Calculated properties

rev-vdW-DF2 gives Ga4ScY3O12 (Pm) a calculated smallest direct gap of 4.112 eV.